Computed values

[phonons alone in r²SCAN, at 300 K] Ti3B4C (R-3m), spin-orbit: if heavy: resistivity due to electron-phonon scattering at room temperature = 6.71 μΩ cm, r2SCAN electron mean free path at room temperature, including any spin-orbit correction = 38.5 nm
[phonons alone in r²SCAN, at 300 K] TcSi (P-6m2), spin-orbit: if heavy: resistivity due to electron-phonon scattering at room temperature = 16.49 μΩ cm, r2SCAN electron mean free path at room temperature, including any spin-orbit correction = 8.5 nm
[phonons alone in PBEsol, with the spins held in order, at 300 K] AlB2-type MnB2 (P6/mmm): resistivity due to electron-phonon scattering at room temperature = 27.09 μΩ cm, phonon-limited electron mean free path at room temperature = 9.4 nm [measured: resistivity = 71 μΩ cm (293 K)]
[phonons alone in PBEsol, with the spins held in order, at 300 K] Co3Fe (Pm-3m): resistivity due to electron-phonon scattering at room temperature = 2.55 μΩ cm, phonon-limited electron mean free path at room temperature = 56.4 nm
[the Boltzmann equation for a metal (on r²SCAN's electron-phonon coupling, with PBEsol's spin-orbit correction)] TcTa (Pm-3m), spin-orbit: if heavy: resistivity due to electron-phonon scattering at room temperature = 3.99 μΩ cm, lowest principal value of ρe-ph at room temperature from r2SCAN with any correction for spin-orbit interaction = 3.99 μΩ cm, maximum-to-minimum directional resistivity ratio from r2SCAN with any spin-orbit coupling correction = 1.00, r2SCAN electron mean free path at room temperature, including any spin-orbit correction = 47.4 nm, Drude relaxation time at room temperature (r2SCAN, with any spin-orbit correction) = 44.7 fs, ρ(300 K) for 8 nm × 8 nm wire (r2SCAN, SOC-corrected where applicable) = 22.2 μΩ cm
[phonons alone in PBEsol, with the spins held in order, at 300 K] Mn2WB4 (Immm): resistivity due to electron-phonon scattering at room temperature = 12.27 μΩ cm, phonon-limited electron mean free path at room temperature = 15.5 nm
[phonons alone in PBEsol, with the spins held in order, at 300 K] Al3Fe3Mn2 (Cmmm): resistivity due to electron-phonon scattering at room temperature = 40.82 μΩ cm, phonon-limited electron mean free path at room temperature = 6.8 nm
[phonons alone in r²SCAN, at 300 K] Be5Ti4Si3 (P2/m), spin-orbit: if heavy: resistivity due to electron-phonon scattering at room temperature = 19.13 μΩ cm, r2SCAN electron mean free path at room temperature, including any spin-orbit correction = 11.4 nm
[the Boltzmann equation for a metal (on r²SCAN's electron-phonon coupling, with PBEsol's spin-orbit correction)] Th2CN (R-3m), spin-orbit: if heavy: resistivity due to electron-phonon scattering at room temperature = 39.74 μΩ cm, lowest principal value of ρe-ph at room temperature from r2SCAN with any correction for spin-orbit interaction = 34.71 μΩ cm, maximum-to-minimum directional resistivity ratio from r2SCAN with any spin-orbit coupling correction = 1.23, r2SCAN electron mean free path at room temperature, including any spin-orbit correction = 3.6 nm, Drude relaxation time at room temperature (r2SCAN, with any spin-orbit correction) = 5.0 fs, ρ(300 K) for 8 nm × 8 nm wire (r2SCAN, SOC-corrected where applicable) = 51.0 μΩ cm
[phonons alone in PBEsol, with the spins held in order, at 300 K] Ni2Fe (Immm): resistivity due to electron-phonon scattering at room temperature = 2.19 μΩ cm, phonon-limited electron mean free path at room temperature = 65.8 nm
[phonons alone in r²SCAN, at 300 K] Sc3ON (Fddd), spin-orbit: if heavy: resistivity due to electron-phonon scattering at room temperature = 42.19 μΩ cm, electronic mean free path ℓ at room temperature = 6.0 nm
[phonons alone in PBEsol, with the spins held in order, at 300 K] CuCr2Te4 (Fd-3m): resistivity due to electron-phonon scattering at room temperature = 59.03 μΩ cm, phonon-limited electron mean free path at room temperature = 15.8 nm
[phonons alone in PBEsol, with the spins held in order, at 300 K] Cu3NiMnGd (Amm2): resistivity due to electron-phonon scattering at room temperature = 19.99 μΩ cm, phonon-limited electron mean free path at room temperature = 11.3 nm
[phonons alone in r²SCAN, at 300 K] Sc3ZnB4 (Pmmm), spin-orbit: if heavy: resistivity due to electron-phonon scattering at room temperature = 21.93 μΩ cm, r2SCAN electron mean free path at room temperature, including any spin-orbit correction = 7.0 nm
[phonons alone in r²SCAN, at 300 K] LiYAlB6 (Pmma), spin-orbit: if heavy: resistivity due to electron-phonon scattering at room temperature = 10.75 μΩ cm, r2SCAN electron mean free path at room temperature, including any spin-orbit correction = 22.1 nm
[the Boltzmann equation for a metal (on r²SCAN's electron-phonon coupling, with PBEsol's spin-orbit correction)] Ni2SbAs (Pmmn), spin-orbit: if heavy: resistivity due to electron-phonon scattering at room temperature = 14.33 μΩ cm, lowest principal value of ρe-ph at room temperature from r2SCAN with any correction for spin-orbit interaction = 13.50 μΩ cm, maximum-to-minimum directional resistivity ratio from r2SCAN with any spin-orbit coupling correction = 1.14, r2SCAN electron mean free path at room temperature, including any spin-orbit correction = 7.2 nm, Drude relaxation time at room temperature (r2SCAN, with any spin-orbit correction) = 9.2 fs, ρ(300 K) for 8 nm × 8 nm wire (r2SCAN, SOC-corrected where applicable) = 24.9 μΩ cm